{"compound": "Cs2MgCdBi2", "space_group": "P-4m2", "method": "r²SCAN+rVV10", "number of 5p electrons per cesium atom in filled states": 6.0, "Cs 5p-band center vs. VBM (occupied states) [eV]": -9.85, "number of 4d electrons per cadmium atom in filled states": 10, "Cd 4d-band center vs. VBM (occupied states) [eV]": -8.82, "number of 6s electrons per bismuth atom in filled states": 1.8, "Bi 6s-band center vs. VBM (occupied states) [eV]": -10.43}
{"compound": "radium strontium telluride (RaSr5Te6)", "space_group": "C2/m, monoclinic", "method": "r²SCAN+rVV10", "number of 5s electrons per tellurium atom in filled states": 1.8, "Te 5s-band center vs. VBM (occupied states) [eV]": -9.57, "number of 5p electrons per tellurium atom in filled states": 5.4, "Te 5p-band center vs. VBM (occupied states) [eV]": -1.21}
{"compound": "strontium indium molybdenum fluoride (SrInMoF6)", "space_group": "P-31c, trigonal", "method": "r²SCAN+U", "number of 2p electrons per fluorine atom in filled states": 5.7, "F 2p-band center vs. VBM (occupied states) [eV]": -4.63}
{"compound": "Sc2MnAl3", "space_group": "P63/mmc", "method": "r2SCAN meta-GGA", "number of 3d electrons per scandium atom in filled states": 1.9, "E_F-referenced center of mass of the occupied Sc 3d partial DOS [eV]": -1.59, "number of 3d electrons per manganese atom in filled states": 5.6, "E_F-referenced center of mass of the occupied Mn 3d partial DOS [eV]": -2.97, "number of 3p electrons per aluminum atom in filled states": 2.6, "E_F-referenced center of mass of the occupied Al 3p partial DOS [eV]": -3.14}
{"compound": "aluminum chromium molybdenum oxide (AlCrMoO6)", "space_group": "P42nm, tetragonal", "method": "r²SCAN+U", "number of 2p electrons per oxygen atom in filled states": 4.9, "O 2p-band center vs. VBM (occupied states) [eV]": -3.67}
{"compound": "gadolinium molybdenum oxide (GdMo5O8)", "space_group": "P21/c, monoclinic", "method": "r²SCAN+U", "number of 2p electrons per oxygen atom in filled states": 4.9, "O 2p-band center vs. VBM (occupied states) [eV]": -4.31}
{"compound": "Sr2Au2SbAs", "space_group": "P-6m2", "method": "r²SCAN+rVV10", "number of 4s electrons per arsenic atom in filled states": 1.8, "E_F-referenced center of mass of the occupied As 4s partial DOS [eV]": -11.52, "number of 4p electrons per arsenic atom in filled states": 4.4, "E_F-referenced center of mass of the occupied As 4p partial DOS [eV]": -3.28}
{"compound": "Y-Zn-Ga compound YZn5Ga2", "space_group": "Immm, orthorhombic", "method": "r2SCAN meta-GGA", "number of 4p electrons per gallium atom in filled states": 3.4, "E_F-referenced center of mass of the occupied Ga 4p partial DOS [eV]": -3.38}
{"compound": "thallium uranium neptunium sulfide (Tl3U3NpS8)", "space_group": "R-3m, rhombohedral", "method": "r²SCAN+rVV10", "number of 6s electrons per thallium atom in filled states": 1.9, "E_F-referenced center of mass of the occupied Tl 6s partial DOS [eV]": -5.68, "number of 6p electrons per thallium atom in filled states": 0.9, "number of 6d electrons per uranium atom in filled states": 2.2, "number of 5f electrons per uranium atom in filled states": 3.0, "E_F-referenced center of mass of the occupied U 5f partial DOS [eV]": -0.89}
{"compound": "Sr-Au-Ga-Al compound SrAu2GaAl", "space_group": "P4/nmm, tetragonal", "method": "r2SCAN meta-GGA", "number of 5d electrons per gold atom in filled states": 9.6, "E_F-referenced center of mass of the occupied Au 5d partial DOS [eV]": -5.18, "number of 4s electrons per gallium atom in filled states": 1.5, "E_F-referenced center of mass of the occupied Ga 4s partial DOS [eV]": -6.34, "number of 4p electrons per gallium atom in filled states": 2.6, "E_F-referenced center of mass of the occupied Ga 4p partial DOS [eV]": -2.92}
{"compound": "Ti5GaAs2", "space_group": "I4/mcm", "method": "r2SCAN meta-GGA", "number of 4s electrons per arsenic atom in filled states": 1.5, "E_F-referenced center of mass of the occupied As 4s partial DOS [eV]": -12.07, "number of 4p electrons per arsenic atom in filled states": 3.9, "E_F-referenced center of mass of the occupied As 4p partial DOS [eV]": -4.22}
{"compound": "chromium vanadium oxide (CrV2O6)", "space_group": "Pc, monoclinic", "method": "r²SCAN+U", "number of 3d electrons per chromium atom in filled states": 4.0, "Cr 3d-band center vs. VBM (occupied states) [eV]": -2.81, "number of 3d electrons per vanadium atom in filled states": 2.9, "V 3d-band center vs. VBM (occupied states) [eV]": -4.24, "number of 2p electrons per oxygen atom in filled states": 4.8, "O 2p-band center vs. VBM (occupied states) [eV]": -4.09}